Computed values

Within DFT (PBEsol), intermetallic Ni4Cu3Ag2 (space group #44) is found to have a formation energy of 0.15 eV/atom. Within vdW-DF-C09, C3 N2 V1 Zr4 (space group #166) (remark: doubtful: it includes the strain energy of another functional's geometry) is found to have a formation energy of -1.43 eV/atom. Within SevenNet-0 (machine-learned potential), C6 Mo1 Si4 W1 (space group #156) is found to have a formation energy of 0.00 eV/atom. intermetallic Ag3Ni (space group #123) was studied in vdW-DF-cx (remark: doubtful: it includes the strain energy of another functional's geometry), where its formation energy equals 0.16 eV/atom. Within DFT (r2SCAN), C2 Co1 Fe1 Ni4 Zn2 (space group #139) is found to have a formation energy of 0.02 eV/atom. intermetallic IrCo2PdGa4 (space group #12) (C2/m order) was studied in hybrid DFT (HSE06) (remark: doubtful: it includes the strain energy of another functional's geometry), where its formation energy equals -0.51 eV/atom. Within DFT (PBEsol), Ta5Ga6 (space group Cmmm) is found to have a formation energy of -0.13 eV/atom. intermetallic NbPt2Ni (space group #139) was studied in RPA@r²SCAN (remark: doubtful: it includes the strain energy of another functional's geometry), where its formation energy equals -0.62 eV/atom. intermetallic Ta2W2Ir (space group #139) was studied in optB88-vdW (remark: doubtful: it includes the strain energy of another functional's geometry), where its formation energy equals -0.23 eV/atom. the molybdenum tungsten indium oxide Mo2WIn3O12 (space group #12) was studied in DFT (r2SCAN), where its formation energy equals -2.02 eV/atom. the barium cobalt germanide BaCo2Ge2 (space group #139) was studied in PET-OMat-S (machine-learned potential), where its formation energy equals -0.38 eV/atom. Hg2Pb4SeTe5 (space group P3m1) was studied in hybrid DFT (HSE06), where its formation energy equals -0.29 eV/atom. the thallium copper titanium telluride TlCuTiTe3 (space group #11) was studied in hybrid DFT (HSE06), where its formation energy equals -0.59 eV/atom. Se1 Te1 Zr1 (space group #156) was studied in HSE06+D3(BJ) (remark: doubtful: it includes the strain energy of another functional's geometry), where its formation energy equals -1.28 eV/atom. NbIrSi (space group Imma) was studied in DFT (r2SCAN), where its formation energy equals -0.72 eV/atom. Sc3TaSn2 (space group P-3m1) was studied in DFT (PBEsol), where its formation energy equals -0.46 eV/atom. Cl1 H2 I3 Sc1 Y1 (space group #156) was studied in r²SCAN+D3(BJ), where its formation energy equals -1.57 eV/atom. Within hybrid DFT (HSE06), Hg1 Li2 S2 Se2 Sn1 (space group #42) is found to have a formation energy of -0.82 eV/atom. the palladium germanide Pd3Ge (space group #194) was studied in vdW-DF-cx (remark: doubtful: it includes the strain energy of another functional's geometry), where its formation energy equals -0.36 eV/atom. Within r²SCAN+D3(BJ), LuSbO4 (space group I41/a) is found to have a formation energy of -2.60 eV/atom. Within DFT (PBEsol), the titanium iridium germanide TiIrGe (space group #187) is found to have a formation energy of -0.75 eV/atom. Within SCAN+rVV10, the lanthanum palladium zinc oxide La2PdZnO6 (space group #148) is found to have a formation energy of -2.57 eV/atom. Within DFT (PBEsol), magnesium metagermanate (space group #155) is found to have a formation energy of -2.16 eV/atom. Experimentally, MgGeO3 (phase not stated) has a formation enthalpy of -1208.3 kJ/mol, or -2.5046 eV/atom (298 K). Within DFT (PBEsol), Ge1 Mg4 P8 Sn3 (space group #1) is found to have a formation energy of -0.29 eV/atom.